Calculated properties

When AuTa6Sb in Pm-3 is calculated with PBE, the atomic volume is 18 Å^3/atom.

When a (0001)-oriented film of Al2O3 (~9 Å thick, outermost Al replaced by Ga) is calculated with PBE0@PBE, the theoretical E_gap is 6.5 eV.

When a neutral K-on-Tl antisite in KTlI2 in P4/mmm (32-atom cell) is calculated with PBE, the mean outward displacement of first-shell atoms from the defect site is 0.015 angstrom and the largest host-atom relaxation distance is 0.033 angstrom.

We ran PBE on the (110) surface of HgTe in F-43m (9.4 Å film) and found that its specific surface energy is 0.1 J m⁻².